Calculations on a Ga atom (bonded to 5 O; 3.78 Å from the defect) at an O vacancy with one H 3.5 Å away (charge -1; as H on metal; the missing O was bonded to 2 Ga and 1 Zn; the metals nearest to the vacant site are Ga at 1.3 Å, Ga at 1.8 Å, Zn at 2.1 Å, Ga at 3.2 Å and Ga at 3.5 Å) in amorphous Ga-Zn oxide (Ga:Zn = 2:1) with HSE06 on r²SCAN geometries (remark: such values missed their lab check; a learned potential made the glass; metals trap two of the electrons) yield a ⁷¹Ga quadrupolar coupling constant C_Q of 17.1 MHz.
With HSE06 on r²SCAN geometries, we obtain for a Ga atom (bonded to 4 O; 3.53 Å from the defect) at an O vacancy holding one H (charge -1; as H on metal; the missing O was bonded to 2 In and 1 Ga; nearest metals Zn at 1.6 Å, Ga at 1.7 Å, In at 2.3 Å, In at 2.5 Å and In at 3.7 Å) in amorphous In-Ga-Zn-O (In:Ga:Zn = 1:2:1) (remark: such values missed their lab check; a learned potential made the glass; metals trap two of the electrons, and in HSE06 such forms are almost never as stable as charge +1) a ⁷¹Ga quadrupolar coupling constant C_Q of 12.2 MHz.
Calculations on a Ga atom (bonded to 5 O at 1.87 to 2.09 Å) (the lower in coupling of 2 such) in amorphous Ga$_2$O$_3$ (a-Ga$_2$O$_3$) (defect-free, quenched sample 6) with HSE06 on r²SCAN geometries (remark: such values missed their lab check; a learned potential made the glass) yield a ⁷¹Ga quadrupolar coupling constant C_Q of -28.1 MHz.
Calculations on a Ga atom (bonded to 4 O at 1.83 to 1.92 Å) in amorphous In-Ga oxide (In:Ga = 1:2) (defect-free, quenched sample 4) with HSE06 on r²SCAN geometries (remark: such values missed their lab check; a learned potential made the glass) yield a ⁷¹Ga quadrupolar coupling constant C_Q of -18.6 MHz.
Calculations on a Ga atom (bonded to 5 O at 1.88 to 2.02 Å) (the higher in coupling of 2 such) in amorphous In-Ga oxide (In:Ga = 1:5) (defect-free, quenched sample 8) with HSE06 on r²SCAN geometries (remark: such values missed their lab check; a learned potential made the glass) yield a ⁷¹Ga quadrupolar coupling constant C_Q of 16.7 MHz.
With HSE06 on r²SCAN geometries, we obtain for a Ga atom (bonded to 4 O at 1.83 to 1.86 Å) (the 3rd highest in coupling of 3 such) in amorphous Ga-Zn oxide (Ga:Zn = 1:2) (defect-free, quenched sample 4) (remark: such values missed their lab check; a learned potential made the glass) a ⁷¹Ga quadrupolar coupling constant C_Q of -8.1 MHz.
With r²SCAN, we obtain for a Ga atom (bonded to 4 O at 1.81 to 1.90 Å) in amorphous In-Ga-Zn-O (In:Ga:Zn = 1:1:2) (defect-free, quenched sample 8) (remark: such values missed their lab check; a learned potential made the glass) a ⁷¹Ga quadrupolar coupling constant C_Q of -19.1 MHz and a η (EFG) of 0.89.
With LAK on r²SCAN geometries, we obtain for a Ga atom (bonded to 4 O; 3.52 Å from the defect) at an O vacancy (charge +2; the missing O was bonded to 3 Ga and 1 Zn; nearest metals Zn at 2.3 Å, Ga at 2.4 Å, Ga at 2.5 Å, Ga at 2.6 Å and Ga at 3.2 Å) in amorphous Ga-Zn oxide (Ga:Zn = 5:1) (remark: such values missed their lab check; a learned potential made the glass; includes a lasting rearrangement of the glass) a ⁷¹Ga quadrupolar coupling constant C_Q of -14.8 MHz.
With r²SCAN, we obtain for a Ga atom (bonded to 4 O at 1.83 to 1.89 Å) (the lower in coupling of 2 such) in amorphous In-Ga mixed oxide with a molar In-to-Ga ratio of 2:1 (defect-free, quenched sample 3) (remark: such values missed their lab check; a learned potential made the glass) a ⁷¹Ga quadrupolar coupling constant C_Q of -16.0 MHz and a η (EFG) of 0.45.
Calculations on a Ga atom (bonded to 4 O; 3.22 Å from the defect) at interstitial H (charge -1; as H on metal; nearest metals In at 1.8 Å, In at 2.2 Å, In at 2.5 Å, Ga at 3.0 Å and Ga at 3.2 Å) in amorphous In-Ga mixed oxide with a molar In-to-Ga ratio of 1:1 with HSE06 on r²SCAN geometries (remark: such values missed their lab check; a learned potential made the glass; usually not the lowest form at this charge; the sign means little, as η is near 1) yield a ⁷¹Ga quadrupolar coupling constant C_Q of 14.3 MHz.
Calculations on a Ga atom (bonded to 5 O at 1.85 to 1.99 Å) in amorphous Ga-Zn mixed oxide with a molar Ga-to-Zn ratio of 1:1 (defect-free, quenched sample 3) with HSE06 on r²SCAN geometries (remark: such values missed their lab check; a learned potential made the glass) yield a ⁷¹Ga quadrupolar coupling constant C_Q of -8.5 MHz.
With LAK on r²SCAN geometries, we obtain for a Ga atom (bonded to 4 O; 3.41 Å from the defect) at an O vacancy holding two H (charge 0; as two H on metals; the missing O was bonded to 3 In and 1 Ga; nearest metals Ga at 1.9 Å, In at 2.3 Å, In at 2.4 Å, In at 2.8 Å and Zn at 3.3 Å) in InGaZnO$_4$ (amorphous, low density, 5.53 g/cm³) (remark: such values missed their lab check; a learned potential made the glass; includes a lasting rearrangement of the glass) a ⁷¹Ga quadrupolar coupling constant C_Q of -11.8 MHz.
With LAK on r²SCAN geometries, we obtain for a Ga atom (bonded to 5 O; 2.44 Å from the defect) at interstitial H (charge -1; as a hydroxyl; nearest metals Ga at 2.4 Å, Ga at 2.5 Å, In at 2.6 Å, In at 2.7 Å and Zn at 3.2 Å) in amorphous In-Ga-Zn-O (In:Ga:Zn = 3:1:2) (remark: such values missed their lab check; a learned potential made the glass; it may ionize in a larger cell; metals trap two of the electrons, and in HSE06 such forms are almost never as stable as charge +1) a ⁷¹Ga quadrupolar coupling constant C_Q of 9.0 MHz.
Calculations on a Ga atom (bonded to 4 O; 3.32 Å from the defect) at interstitial H (charge -1; as a hydroxyl; nearest metals Zn at 2.7 Å, In at 2.7 Å, In at 3.1 Å, Zn at 3.2 Å and Ga at 3.3 Å) in amorphous In-Ga-Zn oxide (In:Ga:Zn = 1:4:1) with HSE06 on r²SCAN geometries (remark: such values missed their lab check; a learned potential made the glass; metals trap two of the electrons, and in HSE06 such forms are almost never as stable as charge +1) yield a ⁷¹Ga quadrupolar coupling constant C_Q of 23.4 MHz.
Calculations on a Ga atom (bonded to 4 O; 3.96 Å from the defect) at interstitial H (charge +1; as a hydroxyl; nearest metals Zn at 2.5 Å, Zn at 2.5 Å, Zn at 2.6 Å, Zn at 2.8 Å and Zn at 2.9 Å) in amorphous Ga-Zn mixed oxide with a molar Ga-to-Zn ratio of 1:5 with LAK on r²SCAN geometries (remark: such values missed their lab check; a learned potential made the glass; includes a lasting rearrangement of the glass) yield a ⁷¹Ga quadrupolar coupling constant C_Q of 18.3 MHz.
Calculations on a Ga atom (bonded to 4 O; 3.97 Å from the defect) at interstitial H (charge +1; as a hydroxyl; nearest metals Ga at 2.3 Å, In at 2.6 Å, In at 2.8 Å, Ga at 3.1 Å and In at 3.2 Å) in amorphous In-Ga-Zn-O (In:Ga:Zn = 2:1:1) with HSE06 on r²SCAN geometries (remark: such values missed their lab check; a learned potential made the glass; includes a lasting rearrangement of the glass) yield a ⁷¹Ga quadrupolar coupling constant C_Q of 22.3 MHz.
With r²SCAN, we obtain for a Ga atom (neighbours O at 1.83, 1.84, 1.92 and 2.01 Å; H at 1.79 Å; nearest metal Ga at 2.99 Å; 1.79 Å from the defect) at an O vacancy with one H 2.1 Å away (charge -1; as H on metal; the missing O was bonded to 1 In and 3 Zn; the metals nearest to the vacant site are Zn at 1.6 Å, Zn at 1.9 Å, In at 2.0 Å, Zn at 2.7 Å and Zn at 3.3 Å) in amorphous In-Ga-Zn-O (In:Ga:Zn = 3:1:1) (remark: such values missed their lab check; a learned potential made the glass; it may ionize in a larger cell; metals trap two of the electrons, and in HSE06 such forms are almost never as stable as charge +1) a ⁷¹Ga quadrupolar coupling constant C_Q of -25.3 MHz and a η (EFG) of 0.10.
Calculations on a Ga atom (bonded to 6 O at 1.88 to 2.31 Å) in amorphous In-Ga-Zn-O (In:Ga:Zn = 3:2:1) (defect-free, quenched sample 6) with HSE06 on r²SCAN geometries (remark: such values missed their lab check; a learned potential made the glass) yield a ⁷¹Ga quadrupolar coupling constant C_Q of -26.2 MHz.
With HSE06 on r²SCAN geometries, we obtain for a Ga atom (bonded to 4 O; 2.49 Å from the defect) at interstitial H (charge -1; as a hydroxyl; nearest metals Ga at 2.4 Å, Ga at 2.5 Å, In at 2.6 Å, Ga at 2.8 Å and In at 3.2 Å) in amorphous In-Ga-Zn-O (In:Ga:Zn = 2:3:1) (remark: such values missed their lab check; a learned potential made the glass; the structure isn't a minimum in HSE06; metals trap two of the electrons, and in HSE06 such forms are almost never as stable as charge +1) a ⁷¹Ga quadrupolar coupling constant C_Q of 24.6 MHz.
Calculations on a Ga atom (bonded to 4 O at 1.84 to 1.88 Å) in amorphous In-Ga-Zn-O (In:Ga:Zn = 5:1:3) (defect-free, quenched sample 5) with r²SCAN (remark: such values missed their lab check; a learned potential made the glass) yield a ⁷¹Ga quadrupolar coupling constant C_Q of 8.7 MHz and a η (EFG) of 0.89.